{"compound": "PbSnTe2", "space_group": "P4/mmm", "method": "HSE06 hybrid DFT", "remark": "without spin-orbit coupling", "calculated E_gap [eV]": 0.28}
{"compound": "Al₆Mg₉Na₈P₁₆Si", "space_group": "Cm, #8", "method": "the study of doping limits (r²SCAN, against HSE06's band edges)", "n-type doping limit (E_CBM − EF) [eV]": 0.93, "p-type doping limit above the VBM [eV]": 0.78, "min(n-type doping limit below CBM, p-type doping limit above VBM) [eV]": 0.78}
{"compound": "AsBO₆Si", "space_group": "C2, #5", "method": "r²SCAN+rVV10, averaged at 300 K", "average hole effective mass [m₀]": 9.12}
{"compound": "Ba₃Mo₂O₉", "space_group": "R-3c, #167", "method": "r²SCAN+U", "electronic contribution to the dielectric constant": 4.11, "lowest Γ-point optical vibrational wavenumber [cm⁻¹]": 58, "ω_max(Γ) with LO–TO splitting [cm⁻¹]": 845}
{"compound": "Li₂Mo₃Se₄", "space_group": "P-1, #2", "system": "(001)-oriented surface", "method": "r2SCAN meta-GGA", "surface energy γ [J/m2]": 0.44}
{"compound": "SiN", "space_group": "Cmc21", "method": "HSE06 hybrid DFT", "calculated min. direct gap [eV]": 3.29, "crystal density [g cm⁻³]": 2.78, "lab value": "SiN (phase not stated): density = 3.17 g/cm³ (silicocyanogen, (Si2N2)x)"}
{"compound": "Tl3InTiGeO10", "space_group": "P21/m", "method": "HSE06 hybrid DFT", "heat of formation [eV atom⁻¹]": -1.44}
{"compound": "GeNi₂O₁₅Si₃Sr₃", "space_group": "Cc, #9", "method": "r2SCAN meta-GGA", "largest atomic magnetic moment [μB]": 1.04, "spontaneous magnetization [T]": 0.05, "absolute DOS spin polarization at EF [%]": 22, "E(lowest non-FM order) − E(FM) [meV per magnetic atom]": 30.8}